Computed values

## orthorhombic NbRh5Pt6 [#71]
r2SCAN results
ω_p: 4.24 eV
RMS Fermi velocity: 2.88 ×10⁵ m/s
product of electrical resistivity ρ and carrier mean free path λ: 8.73 ×10⁻¹⁶ Ω m²
minimum plasma frequency: 3.96 eV
largest principal plasma frequency: 4.65 eV
ρλ product along the best axis: 7.24 ×10⁻¹⁶ Ω m²

## tetragonal NaAgRhF6 [#102]
r2SCAN results
ω_p: 0.49 eV
RMS Fermi velocity: 0.66 ×10⁵ m/s
product of electrical resistivity ρ and carrier mean free path λ: 168 ×10⁻¹⁶ Ω m²
minimum plasma frequency: 0.46 eV
largest principal plasma frequency: 0.50 eV
ρλ product along the best axis: 142 ×10⁻¹⁶ Ω m²

## tetragonal V5MoAl2 [#115]
r2SCAN results
ω_p: 2.83 eV
RMS Fermi velocity: 2.24 ×10⁵ m/s
product of electrical resistivity ρ and carrier mean free path λ: 14.5 ×10⁻¹⁶ Ω m²
minimum plasma frequency: 2.60 eV
largest principal plasma frequency: 2.95 eV
ρλ product along the best axis: 13.8 ×10⁻¹⁶ Ω m²

## monoclinic Ta2FePt6 [#12]
r2SCAN results
ω_p: 2.88 eV
RMS Fermi velocity: 3.47 ×10⁵ m/s
product of electrical resistivity ρ and carrier mean free path λ: 22.4 ×10⁻¹⁶ Ω m²
minimum plasma frequency: 2.16 eV
largest principal plasma frequency: 3.56 eV
ρλ product along the best axis: 15.5 ×10⁻¹⁶ Ω m²

## hexagonal Ti6NiIn2 [#189]
r2SCAN results
ω_p: 1.34 eV
RMS Fermi velocity: 1.44 ×10⁵ m/s
product of electrical resistivity ρ and carrier mean free path λ: 43.0 ×10⁻¹⁶ Ω m²
minimum plasma frequency: 1.10 eV
largest principal plasma frequency: 1.72 eV
ρλ product along the best axis: 29.8 ×10⁻¹⁶ Ω m²

## tetragonal Sc2ZrCu3 [#123]
r2SCAN results
ω_p: 3.93 eV
RMS Fermi velocity: 4.00 ×10⁵ m/s
product of electrical resistivity ρ and carrier mean free path λ: 13.6 ×10⁻¹⁶ Ω m²
minimum plasma frequency: 2.86 eV
largest principal plasma frequency: 4.37 eV
ρλ product along the best axis: 11.2 ×10⁻¹⁶ Ω m²

## tetragonal CmSi2 [#141]
r2SCAN results
ω_p: 3.91 eV
RMS Fermi velocity: 5.14 ×10⁵ m/s
product of electrical resistivity ρ and carrier mean free path λ: 17.6 ×10⁻¹⁶ Ω m²
minimum plasma frequency: 3.69 eV
largest principal plasma frequency: 4.31 eV
ρλ product along the best axis: 14.8 ×10⁻¹⁶ Ω m²

## tetragonal SrAuZn3 [#107]
r2SCAN results
ω_p: 5.74 eV
RMS Fermi velocity: 7.10 ×10⁵ m/s
product of electrical resistivity ρ and carrier mean free path λ: 11.6 ×10⁻¹⁶ Ω m²
minimum plasma frequency: 4.60 eV
largest principal plasma frequency: 6.24 eV
ρλ product along the best axis: 9.60 ×10⁻¹⁶ Ω m²

## trigonal Sc3ZrSn2N2 [#156]
r2SCAN results
ω_p: 4.00 eV
RMS Fermi velocity: 5.30 ×10⁵ m/s
product of electrical resistivity ρ and carrier mean free path λ: 18.3 ×10⁻¹⁶ Ω m²
minimum plasma frequency: 2.01 eV
largest principal plasma frequency: 4.68 eV
ρλ product along the best axis: 13.9 ×10⁻¹⁶ Ω m²

## tetragonal MgAgZn2 [#99]
r2SCAN results
ω_p: 7.25 eV
RMS Fermi velocity: 12.4 ×10⁵ m/s
product of electrical resistivity ρ and carrier mean free path λ: 12.3 ×10⁻¹⁶ Ω m²
minimum plasma frequency: 6.49 eV
largest principal plasma frequency: 7.61 eV
ρλ product along the best axis: 11.6 ×10⁻¹⁶ Ω m²

## monoclinic Hf2NiGe2 [#12]
r2SCAN results
ω_p: 2.75 eV
RMS Fermi velocity: 2.91 ×10⁵ m/s
product of electrical resistivity ρ and carrier mean free path λ: 23.8 ×10⁻¹⁶ Ω m²
minimum plasma frequency: 2.63 eV
largest principal plasma frequency: 2.96 eV
ρλ product along the best axis: 21.5 ×10⁻¹⁶ Ω m²

## cubic TaCo4Ir [#216]
r2SCAN results
ω_p: 3.16 eV
RMS Fermi velocity: 2.27 ×10⁵ m/s
product of electrical resistivity ρ and carrier mean free path λ: 14.1 ×10⁻¹⁶ Ω m²
transport spin polarization: 48 %